DFT results

LDA predicts that cubic rocksalt (B1) Al0.67Sc0.33N with calcium and hafnium substituting 8.33% and 8.33% of the cations, respectively (zero stress, one Al24Sc16Hf4Ca4N48 special quasirandom structure (SQS)) (remark: not checked against measurements) has an a lattice parameter of 4.292 Å.